{"compound": "Cu3Au-type VIr3 (110)/tetragonal tantalum dioxide (110) interface", "method": "r2SCAN+rVV10", "separation work [J/m^2]": 2.84, "closest atomic contact across the interface [Å]": 1.86, "contact potential difference Φ(VIr3) − Φ(TaO2) [eV]": 0.878}
{"compound": "hexagonal manganese telluride (0001)/rhombohedral alumina (0001)", "method": "r2SCAN+rVV10 with HSE06 band edges", "valence-band edge of MnTe above that of Al2O3 [eV]": 0.938, "conduction-band edge of MnTe above that of Al2O3 [eV]": -6.19}